Relaxed structures from a DFT study of Fe on In's site near the interface of amorphous HfO2 on amorphous In3GaZn2O8

They can include metastable forms and reference structures, such as a clean host or a free molecule. Learned potentials proposed many of the starting structures, and made any amorphous part.

A periodic cell (FeGa10Hf40In29O160Zn20, charge +2, net moment 1 μB), relaxed in r2SCAN:
260
Lattice="11 0 0 0 11 0 0 0 26.6804" pbc="T T T"
O 8.203 1.28 0.061
In 1.798 9.079 0.189
O 4.166 5.649 0.356
O 4.137 0.189 0.634
Fe 9.773 1.573 0.739
O 3.602 8.261 0.731
Ga 0.591 3.845 0.808
O 10.424 5.328 0.892
Zn 4.864 1.913 1.145
O 0.434 7.669 1.097
O 6.917 9.912 1.22
O 6.963 5.298 1.415
Zn 6.896 7.381 1.439
O 0.44 2.076 1.455
O 8.827 7.427 1.663
In 9.881 9.327 1.741
O 0.952 10.069 1.876
In 4.878 9.643 1.978
In 3.797 6.546 2.131
O 9.355 0.33 2.212
Zn 7.331 0.537 2.152
In 1.881 0.886 2.365
O 1.421 4.533 2.398
In 8.822 5.26 2.362
Ga 0.69 6.31 2.364
O 6.407 2.284 2.473
Zn 5.878 4.106 2.453
O 3.503 2.195 2.598
O 9.289 3.241 2.825
O 5.44 7.675 2.796
O 2.136 7.115 3.215
O 3.202 10.352 3.238
O 4.567 5.029 3.481
O 5.894 10.792 3.547
Zn 3.025 3.794 3.559
O 10.459 6 3.697
In 1.667 9.04 3.793
Zn 4.396 0.916 3.909
Zn 7.821 2.483 3.903
O 10.396 9.149 3.882
In 0.02 3.695 4.061
O 0.734 1.492 4.161
O 7.859 5.663 4.241
In 10.082 0.215 4.436
In 5.813 6.61 4.7
In 9.246 7.468 4.667
O 8.148 0.728 4.84
O 7.299 8.14 4.91
O 1.883 3.821 5.13
In 6.69 10.007 5.323
O 3.592 1.486 5.499
O 7.09 3.107 5.62
O 9.812 3.777 5.715
O 3.911 6.922 5.746
O 1.9 9.032 5.841
Ga 8.083 4.693 5.863
In 1.62 1.593 6.184
O 10.856 0.2 6.439
In 2.683 5.319 6.385
O 6.303 5.473 6.371
O 4.784 9.769 6.362
O 9.901 8.068 6.539
Ga 3.474 8.465 6.652
Ga 4.278 0.481 6.899
In 7.714 1.484 6.887
Zn 5.525 3.58 6.892
Zn 0.351 9.288 6.95
O 7.563 10.423 7.167
O 5.646 1.586 7.401
O 8.779 5.436 7.457
O 1.014 5.66 7.5
O 3.855 4.194 7.594
In 10.562 4.109 7.718
O 2.727 0.449 7.846
Ga 9.145 7.186 7.924
O 0.877 2.423 7.968
O 9.114 2.361 8.085
Zn 6.519 6.04 8.173
In 10.419 0.659 8.523
O 3.05 8.13 8.457
O 7.539 7.66 8.732
O 6.4 4.058 8.806
O 0.572 9.807 8.851
Zn 1.413 6.757 9.043
In 7.083 9.774 9.08
O 10.387 7.079 9.283
Zn 5.476 1.357 9.408
Zn 2.163 2.095 9.384
In 2.689 9.999 9.449
In 4.413 4.471 9.628
O 4.979 10.43 9.571
O 7.329 1.158 9.722
O 9.132 10.068 9.704
In 8.056 3.339 9.777
O 10.046 4.297 9.815
O 5.383 6.413 9.766
O 4.048 2.463 9.914
O 2.714 5.684 10.215
Ga 10.543 8.834 10.252
O 10.486 1.262 10.497
In 3.795 7.408 10.645
O 2.337 0.558 10.743
O 1.307 7.963 10.73
Ga 9.792 5.954 10.801
In 7.017 7.122 11.036
In 8.609 0.564 11.249
O 1.692 3.037 11.195
O 8.004 5.299 11.2
O 6.669 9.164 11.153
O 9.164 7.703 11.334
In 10.647 3.087 11.615
O 3.534 9.204 11.555
Ga 5.156 10.17 11.556
Zn 0.778 0.391 11.805
O 8.536 2.701 11.776
In 3.608 1.97 11.948
O 4.089 4.114 12.088
In 2.077 4.871 12.091
O 10.836 9.71 12.079
O 5.47 0.924 12.238
O 10.888 5.273 12.18
O 5.274 6.855 12.458
In 1.344 8.323 12.791
Zn 8.09 4.231 12.909
O 10.824 1.506 13.139
In 9.136 8.787 13.114
O 8.172 10.739 13.078
Ga 5.018 5.195 13.218
O 2.271 6.493 13.445
O 2.657 0.986 13.564
O 5.215 9.881 13.656
O 6.421 4.174 13.778
O 1.226 3.867 13.942
O 10.67 7.528 13.924
O 7.67 7.679 14.014
Zn 5.809 8.049 13.954
Hf 6.352 0.452 14.216
O 9.319 4.47 14.402
Hf 0.07 5.603 14.389
Zn 3.408 10.331 14.356
Zn 9.713 0.636 14.535
Hf 1.243 1.97 14.627
O 2.206 8.797 14.696
O 4.341 5.35 14.974
O 5.181 1.961 15.059
O 0.432 0.035 15.412
O 8.057 0.441 15.413
Hf 3.091 6.978 15.378
O 10.308 2.453 15.555
Zn 8.299 6.805 15.553
Hf 5.794 3.916 15.73
O 4.848 8.014 15.655
O 1.498 5.838 15.942
O 2.412 2.378 16.22
O 9.974 5.988 16.237
O 5.811 10.787 16.164
O 7.051 5.405 16.35
O 3.076 10.745 16.292
O 7.429 2.804 16.379
Hf 9.143 3.955 16.47
Hf 1.334 9.753 16.667
Hf 4.311 1.238 16.83
O 7.596 7.956 17.042
Hf 5.763 8.96 17.191
Hf 7.757 0.926 17.316
O 4.625 3.422 17.31
O 2.453 7.859 17.3
O 10.758 8.316 17.38
O 0.074 4.076 17.554
Hf 0.608 6.455 17.68
O 9.442 10.682 17.685
Hf 1.971 3.325 17.898
O 9.259 2.1 18.156
O 5.896 1.277 18.297
O 8.585 4.672 18.257
Hf 7.02 6.043 18.329
O 5.261 7.381 18.398
Hf 8.994 8.809 18.355
O 4.462 9.899 18.537
O 7.187 10.033 18.523
O 1.269 10.665 18.474
O 3.327 1.895 18.671
O 2.143 5.17 18.726
O 0.863 2.137 19.127
Hf 10.466 0.55 19.223
O 5.944 4.812 19.331
Hf 5.199 2.995 19.41
Hf 10.028 3.661 19.419
Hf 3.566 8.147 19.362
O 10.645 5.851 19.489
O 8.298 7.168 19.482
O 1.445 7.701 19.733
O 9.973 9.45 20.032
Hf 5.884 10.71 20.047
Hf 2.472 0.667 20.093
O 6.779 2.373 20.473
Hf 1.497 5.753 20.631
O 3.592 6.573 20.649
O 4.466 1.01 20.736
O 9.76 1.916 20.66
O 8.677 4.447 20.729
O 2.692 9.689 20.742
O 5.08 9.037 20.918
O 0.599 0.163 21
O 0.425 3.983 21.039
O 4.246 3.634 21.118
Hf 9.271 6.297 21.119
Hf 0.699 9.047 21.196
O 7.334 10.643 21.394
O 2.24 1.886 21.756
O 0.08 6.942 21.881
Hf 7.467 3.392 21.965
Hf 0.227 2.125 22.076
O 8.034 7.569 22.075
Hf 4.364 5.436 22.178
O 6.379 5.097 22.367
O 2.242 5.556 22.508
Hf 4.096 2.118 22.643
Hf 3.931 9.067 22.607
Hf 8.236 9.486 22.624
O 1.977 8.499 22.838
O 10.251 9.358 22.839
O 8.82 5.319 23.047
O 4.169 0.012 23.146
O 6.17 2.212 23.24
O 8.898 2.514 23.232
O 4.844 7.257 23.221
O 4.01 3.992 23.605
O 0.353 0.739 23.682
Hf 7.175 6.51 23.75
O 0.403 3.243 23.825
Hf 1.306 6.775 23.793
O 7.152 8.613 24.123
O 8.576 10.804 24.337
Hf 9.646 4.163 24.492
Hf 7.507 1.661 24.664
O 3.14 1.877 24.659
Hf 10.624 10.153 24.695
O 3.929 9.091 24.811
O 10.911 5.78 24.898
O 5.699 5.681 25.002
O 2.788 6.245 25.007
Hf 3.966 0.069 25.243
O 0.505 8.297 25.215
O 6.094 0.223 25.311
Hf 1.059 1.857 25.254
O 7.855 3.553 25.273
O 8.38 6.291 25.425
Hf 3.711 4.22 25.572
Hf 4.5 7.269 25.58
O 1.878 10.768 25.603
Hf 7.303 9.673 25.91
O 10.346 2.946 26.163
O 10.656 0.51 26.268
O 1.964 3.538 26.294
Zn 6.652 4.59 26.33
Hf 10.019 7.017 26.294
O 9.309 9.091 26.258
O 5.171 3.156 26.43
O 6.187 8.033 26.428

A periodic cell (FeGa10Hf40In29O160Zn20, charge +2, net moment 1 μB), relaxed in r2SCAN:
260
Lattice="11 0 0 0 11 0 0 0 26.6804" pbc="T T T"
In 1.77 9.07 0.21
O 4.181 5.681 0.354
O 4.885 0.085 0.603
Fe 9.76 1.445 0.633
O 10.248 5.152 0.735
Ga 0.537 3.852 0.831
O 3.557 8.237 0.782
O 0.643 7.362 0.964
Zn 4.949 1.925 1.167
O 0.477 2.029 1.24
O 6.964 5.306 1.418
Zn 6.958 7.355 1.39
O 7.456 9.723 1.431
O 8.921 7.338 1.582
In 9.608 9.384 1.766
O 0.748 9.905 1.884
In 4.947 9.503 1.95
Zn 7.281 0.536 2.121
In 1.844 0.76 2.095
O 9.379 0.513 2.176
In 3.785 6.517 2.153
O 1.382 4.5 2.406
In 8.842 5.235 2.352
Ga 0.772 6.303 2.444
O 3.469 2.086 2.489
O 6.477 2.316 2.468
Zn 5.892 4.127 2.472
O 5.481 7.597 2.793
O 9.331 3.265 2.89
O 3.136 10.282 3.024
O 2.176 7.106 3.326
Zn 3.043 3.648 3.535
O 4.526 4.969 3.484
O 5.861 10.734 3.484
O 10.468 6.016 3.691
Zn 4.275 0.769 3.826
In 1.582 9.046 3.754
Zn 7.849 2.488 3.909
O 10.255 9.178 3.884
O 0.77 1.461 4.067
In 0.043 3.676 4.085
O 7.878 5.661 4.246
In 10.097 0.258 4.425
In 5.824 6.595 4.715
In 9.237 7.457 4.698
O 8.138 0.71 4.812
O 7.289 8.125 4.946
O 1.919 3.778 5.12
In 6.699 10.011 5.287
O 3.597 1.444 5.431
O 7.127 3.104 5.632
O 9.847 3.785 5.742
O 3.927 6.918 5.75
O 1.897 9.079 5.789
Ga 8.112 4.69 5.872
In 1.633 1.584 6.144
O 4.777 9.776 6.302
O 10.866 0.227 6.422
In 2.705 5.303 6.361
O 6.322 5.463 6.38
O 9.93 8.065 6.551
Ga 3.463 8.478 6.61
Ga 4.292 0.486 6.862
In 7.726 1.474 6.888
Zn 5.551 3.585 6.9
Zn 0.363 9.311 6.938
O 7.551 10.419 7.151
O 5.649 1.591 7.385
O 8.797 5.445 7.464
O 1.044 5.66 7.486
O 3.869 4.189 7.589
In 10.589 4.116 7.733
O 2.75 0.456 7.822
Ga 9.169 7.191 7.937
O 0.9 2.42 7.95
O 9.125 2.362 8.086
Zn 6.537 6.049 8.178
O 3.041 8.148 8.415
In 10.446 0.68 8.521
O 7.561 7.664 8.74
O 6.412 4.068 8.814
O 0.586 9.825 8.837
Zn 1.445 6.778 9.021
In 7.099 9.78 9.076
O 10.42 7.083 9.288
Zn 5.48 1.359 9.392
Zn 2.185 2.103 9.368
In 2.711 10.005 9.435
In 4.422 4.486 9.624
O 4.995 10.432 9.566
O 7.335 1.161 9.716
O 9.148 10.077 9.696
In 8.069 3.343 9.779
O 10.058 4.303 9.819
O 5.39 6.432 9.765
O 4.064 2.474 9.911
O 2.725 5.699 10.214
Ga 10.564 8.848 10.246
O 10.496 1.272 10.499
O 2.35 0.566 10.728
In 3.806 7.415 10.673
O 1.342 7.994 10.723
Ga 9.807 5.962 10.805
In 7.03 7.132 11.038
In 8.619 0.569 11.246
O 1.705 3.046 11.19
O 8.018 5.309 11.205
O 6.691 9.178 11.156
O 9.181 7.713 11.329
In 10.66 3.094 11.621
O 3.558 9.221 11.561
Ga 5.178 10.185 11.557
Zn 0.795 0.402 11.8
O 8.546 2.708 11.778
In 3.619 1.98 11.942
O 4.102 4.127 12.089
In 2.088 4.878 12.092
O 10.849 9.721 12.072
O 5.483 0.938 12.24
O 10.901 5.281 12.183
O 5.283 6.867 12.461
In 1.355 8.338 12.792
Zn 8.101 4.238 12.914
O 10.842 1.514 13.14
In 9.146 8.799 13.109
O 8.19 10.753 13.084
Ga 5.028 5.205 13.225
O 2.28 6.506 13.445
O 2.67 0.999 13.563
O 5.234 9.899 13.668
O 6.435 4.191 13.789
O 1.239 3.88 13.945
O 10.681 7.539 13.92
O 7.681 7.685 14.008
Zn 5.821 8.064 13.959
Hf 6.362 0.476 14.226
O 9.333 4.479 14.408
Hf 0.083 5.616 14.394
Zn 3.421 10.348 14.364
Zn 9.723 0.654 14.54
Hf 1.257 1.982 14.631
O 2.219 8.815 14.694
O 4.35 5.369 14.979
O 5.19 1.983 15.071
O 0.445 0.056 15.423
O 8.064 0.475 15.417
Hf 3.098 6.999 15.382
O 10.321 2.473 15.559
Zn 8.307 6.819 15.554
Hf 5.802 3.938 15.744
O 4.858 8.031 15.66
O 1.508 5.854 15.95
O 2.424 2.393 16.227
O 9.985 6.005 16.239
O 5.824 10.816 16.18
O 3.089 10.765 16.301
O 7.439 2.829 16.395
O 7.057 5.43 16.36
Hf 9.158 3.975 16.483
Hf 1.346 9.779 16.687
Hf 4.32 1.263 16.846
O 7.602 7.979 17.038
Hf 5.77 8.98 17.195
Hf 7.76 0.951 17.328
O 4.633 3.444 17.323
O 2.462 7.88 17.301
O 10.771 8.335 17.379
O 0.08 4.089 17.565
Hf 0.621 6.476 17.691
O 9.45 10.718 17.682
Hf 1.977 3.343 17.903
O 9.254 2.122 18.191
O 5.898 1.304 18.322
O 8.6 4.699 18.264
Hf 7.041 6.067 18.339
Hf 9.002 8.844 18.339
O 5.276 7.409 18.414
O 4.469 9.917 18.543
O 7.19 10.057 18.526
O 1.269 10.69 18.494
O 3.332 1.921 18.689
O 2.152 5.182 18.738
O 0.871 2.159 19.139
Hf 10.463 0.578 19.249
O 5.949 4.849 19.337
Hf 5.201 3.035 19.439
Hf 10.04 3.676 19.443
Hf 3.582 8.166 19.381
O 10.664 5.853 19.505
O 8.327 7.203 19.485
O 1.456 7.712 19.726
O 9.987 9.495 19.999
Hf 5.862 10.736 20.043
Hf 2.465 0.712 20.12
O 6.789 2.436 20.486
Hf 1.507 5.762 20.645
O 9.786 1.945 20.697
O 8.676 4.484 20.722
O 3.595 6.589 20.664
O 2.686 9.723 20.738
O 4.463 1.041 20.764
O 5.055 9.067 20.944
O 0.599 0.19 21.038
O 0.437 3.986 21.082
Hf 9.277 6.319 21.127
O 4.251 3.683 21.154
Hf 0.69 9.068 21.164
O 7.303 10.661 21.393
O 2.244 1.926 21.784
O 0.089 6.959 21.875
Hf 7.471 3.452 21.987
Hf 0.247 2.155 22.146
O 7.995 7.555 22.088
Hf 4.367 5.49 22.22
O 6.373 5.151 22.418
O 2.245 5.583 22.532
Hf 3.874 9.145 22.619
Hf 8.149 9.473 22.628
Hf 4.098 2.16 22.688
O 1.93 8.558 22.823
O 10.174 9.338 22.755
O 8.836 5.295 23.05
O 4.145 0.056 23.195
O 6.17 2.272 23.225
O 8.912 2.54 23.233
O 4.738 7.355 23.276
O 4.026 4.046 23.654
O 0.569 0.622 23.823
Hf 7.243 6.516 23.805
Hf 1.326 6.822 23.794
O 0.387 3.199 23.902
O 7.207 8.594 24.241
O 8.588 10.808 24.248
Hf 7.537 1.67 24.617
Hf 9.643 4.189 24.557
Hf 10.512 10.105 24.604
O 3.158 1.898 24.696
O 10.92 5.839 24.849
O 3.741 9.183 24.903
O 2.787 6.288 25.037
O 6.14 0.197 25.067
O 5.745 5.829 25.057
O 0.583 8.411 25.214
Hf 4.08 0.128 25.323
O 7.823 3.543 25.297
Hf 1.103 1.805 25.415
O 8.423 6.209 25.442
Hf 3.65 4.264 25.604
Hf 4.471 7.346 25.598
Hf 7.338 9.8 25.998
O 10.212 2.767 26.098
O 9.307 9.025 26.181
O 10.683 0.336 26.252
O 1.885 3.615 26.278
Zn 6.617 4.594 26.331
Hf 10.053 7.008 26.331
O 2.255 0.163 26.437
O 5.118 3.196 26.452
O 8.107 0.966 26.621
O 6.053 8.29 26.592

A periodic cell (FeGa10Hf40In29O160Zn20, charge +2, net moment 1 μB), relaxed in r2SCAN:
260
Lattice="11 0 0 0 11 0 0 0 26.6804" pbc="T T T"
In 1.768 9.084 0.215
O 4.183 5.669 0.355
O 4.805 0.085 0.621
Fe 9.748 1.506 0.695
Ga 0.53 3.847 0.805
O 10.281 5.204 0.79
O 3.555 8.232 0.771
O 0.619 7.41 0.978
Zn 4.951 1.92 1.173
O 0.373 2.075 1.415
O 6.961 5.287 1.416
Zn 6.934 7.328 1.39
O 7.403 9.767 1.391
O 8.89 7.356 1.585
In 9.598 9.389 1.767
O 0.744 9.931 1.878
In 4.936 9.505 1.96
In 1.831 0.772 2.08
In 3.765 6.512 2.149
Zn 7.287 0.514 2.234
O 9.354 0.462 2.238
O 1.384 4.503 2.393
In 8.832 5.236 2.362
Ga 0.743 6.294 2.424
O 3.452 2.088 2.483
O 6.444 2.298 2.501
Zn 5.889 4.119 2.483
O 5.468 7.592 2.783
O 9.287 3.25 2.881
O 3.124 10.283 3.024
O 2.153 7.103 3.31
Zn 3.021 3.66 3.516
O 4.519 4.97 3.482
O 5.843 10.718 3.51
O 10.452 6.008 3.689
In 1.57 9.044 3.748
Zn 4.255 0.772 3.824
Zn 7.831 2.493 3.936
O 10.265 9.16 3.886
O 0.762 1.448 4.097
In 0.033 3.64 4.058
O 7.857 5.651 4.245
In 10.078 0.244 4.423
In 5.812 6.59 4.713
In 9.233 7.451 4.698
O 8.115 0.701 4.829
O 7.282 8.12 4.93
O 1.905 3.774 5.108
In 6.685 9.996 5.313
O 3.588 1.436 5.439
O 7.114 3.102 5.654
O 9.839 3.78 5.723
O 3.913 6.911 5.743
O 1.887 9.073 5.788
Ga 8.104 4.687 5.874
In 1.62 1.573 6.143
In 2.692 5.292 6.35
O 4.767 9.764 6.32
O 10.843 0.213 6.428
O 6.315 5.466 6.382
O 9.915 8.058 6.555
Ga 3.448 8.467 6.61
Ga 4.279 0.477 6.867
In 7.713 1.463 6.903
Zn 5.54 3.579 6.903
Zn 0.351 9.303 6.934
O 7.545 10.406 7.168
O 5.638 1.579 7.391
O 8.795 5.434 7.464
O 1.036 5.651 7.483
O 3.86 4.187 7.586
In 10.583 4.105 7.72
O 2.738 0.448 7.828
O 0.893 2.412 7.948
Ga 9.162 7.18 7.941
O 9.119 2.359 8.085
Zn 6.522 6.046 8.179
O 3.033 8.137 8.417
In 10.438 0.672 8.519
O 7.555 7.652 8.747
O 6.404 4.064 8.815
O 0.576 9.815 8.836
Zn 1.44 6.768 9.017
In 7.092 9.767 9.088
O 10.416 7.076 9.289
Zn 5.473 1.347 9.397
Zn 2.181 2.091 9.364
In 2.699 9.994 9.436
In 4.412 4.479 9.621
O 4.986 10.42 9.577
O 7.33 1.158 9.714
O 9.14 10.069 9.703
In 8.064 3.342 9.776
O 10.056 4.297 9.815
O 5.382 6.426 9.769
O 4.057 2.467 9.909
O 2.718 5.691 10.214
Ga 10.559 8.841 10.246
O 10.492 1.265 10.497
O 2.346 0.555 10.729
In 3.797 7.409 10.672
O 1.34 7.989 10.72
Ga 9.805 5.955 10.803
In 7.026 7.122 11.041
In 8.613 0.566 11.244
O 1.703 3.038 11.189
O 8.015 5.301 11.204
O 6.684 9.168 11.164
O 9.178 7.705 11.33
In 10.657 3.088 11.612
O 3.55 9.209 11.576
Ga 5.169 10.175 11.563
Zn 0.79 0.397 11.799
O 8.543 2.703 11.775
In 3.615 1.973 11.94
O 4.099 4.12 12.088
In 2.086 4.871 12.092
O 10.847 9.714 12.073
O 5.479 0.93 12.241
O 10.899 5.274 12.182
O 5.282 6.86 12.464
In 1.358 8.335 12.789
Zn 8.101 4.231 12.913
O 10.842 1.512 13.139
In 9.146 8.794 13.107
O 8.189 10.748 13.083
Ga 5.026 5.197 13.222
O 2.28 6.502 13.443
O 2.671 0.995 13.563
O 5.234 9.893 13.671
O 6.434 4.185 13.788
O 1.241 3.877 13.945
O 10.683 7.535 13.918
O 7.682 7.683 14.01
Zn 5.821 8.057 13.96
Hf 6.362 0.471 14.223
O 9.332 4.476 14.406
Hf 0.083 5.613 14.39
Zn 3.421 10.343 14.361
Zn 9.724 0.649 14.536
Hf 1.258 1.978 14.628
O 2.219 8.81 14.696
O 4.35 5.363 14.977
O 5.192 1.979 15.071
O 0.446 0.051 15.42
O 8.066 0.476 15.413
Hf 3.099 6.993 15.379
O 10.323 2.47 15.558
Zn 8.309 6.817 15.554
Hf 5.802 3.936 15.742
O 4.859 8.025 15.661
O 1.509 5.849 15.946
O 2.425 2.388 16.225
O 9.986 6.003 16.236
O 5.828 10.812 16.181
O 3.094 10.759 16.299
O 7.438 2.827 16.395
O 7.056 5.428 16.358
Hf 9.158 3.97 16.479
Hf 1.35 9.772 16.679
Hf 4.323 1.259 16.842
O 7.604 7.977 17.038
Hf 5.771 8.977 17.194
Hf 7.761 0.949 17.323
O 4.631 3.444 17.321
O 2.461 7.873 17.3
O 10.772 8.332 17.378
O 0.086 4.092 17.561
Hf 0.622 6.472 17.685
O 9.45 10.713 17.679
Hf 1.985 3.344 17.899
O 9.263 2.123 18.176
O 5.902 1.302 18.319
O 8.603 4.699 18.261
Hf 7.041 6.065 18.335
Hf 9.005 8.84 18.341
O 5.277 7.407 18.415
O 4.47 9.915 18.546
O 7.193 10.054 18.527
O 1.276 10.685 18.487
O 3.338 1.92 18.685
O 2.155 5.186 18.735
O 0.877 2.156 19.13
Hf 10.471 0.576 19.235
O 5.954 4.844 19.334
Hf 5.205 3.031 19.435
Hf 10.046 3.678 19.433
Hf 3.584 8.163 19.383
O 10.666 5.86 19.503
O 8.323 7.202 19.485
O 1.46 7.718 19.735
O 9.989 9.49 20.003
Hf 5.87 10.729 20.044
Hf 2.475 0.702 20.107
O 6.794 2.434 20.484
Hf 1.51 5.767 20.642
O 9.787 1.943 20.68
O 8.688 4.484 20.721
O 3.6 6.583 20.661
O 2.692 9.721 20.744
O 4.472 1.036 20.759
O 5.062 9.061 20.944
O 0.604 0.19 21.023
O 0.448 3.983 21.064
Hf 9.28 6.324 21.124
O 4.256 3.679 21.15
Hf 0.693 9.071 21.174
O 7.311 10.663 21.397
O 2.255 1.916 21.772
O 0.087 6.964 21.879
Hf 7.481 3.453 21.977
Hf 0.256 2.147 22.114
O 8 7.562 22.088
Hf 4.367 5.483 22.218
O 6.378 5.148 22.41
O 2.243 5.589 22.53
Hf 3.885 9.143 22.621
Hf 8.162 9.476 22.63
Hf 4.106 2.151 22.68
O 1.939 8.557 22.828
O 10.18 9.357 22.775
O 8.842 5.307 23.047
O 4.186 0.049 23.199
O 6.181 2.273 23.226
O 8.923 2.534 23.226
O 4.739 7.348 23.278
O 4.026 4.04 23.648
O 0.561 0.625 23.783
Hf 7.239 6.512 23.8
Hf 1.324 6.826 23.796
O 0.412 3.212 23.858
O 7.192 8.595 24.226
O 8.573 10.815 24.282
Hf 9.671 4.185 24.536
Hf 7.538 1.688 24.613
Hf 10.507 10.132 24.635
O 3.171 1.892 24.669
O 10.924 5.838 24.866
O 3.751 9.184 24.905
O 5.739 5.809 25.049
O 2.779 6.276 25.038
O 6.155 0.228 25.145
O 0.574 8.423 25.214
Hf 4.074 0.132 25.333
O 7.855 3.557 25.285
Hf 1.097 1.821 25.351
O 8.416 6.233 25.444
Hf 3.671 4.247 25.606
Hf 4.46 7.332 25.592
Hf 7.317 9.759 25.984
O 10.312 2.846 26.105
O 10.689 0.415 26.238
O 9.302 9.046 26.193
O 1.928 3.563 26.313
Zn 6.631 4.59 26.324
Hf 10.047 7.018 26.338
O 2.228 0.18 26.409
O 5.145 3.175 26.438
O 6.061 8.249 26.568
O 8.187 1.125 26.662
